Computed values

- α-germanium nitride, neutral nitrogen vacancy (V_{N}) (site 2 of 4), Ge-rich environment, 28 atoms per supercell: r²SCAN defect formation energy 2.95 eV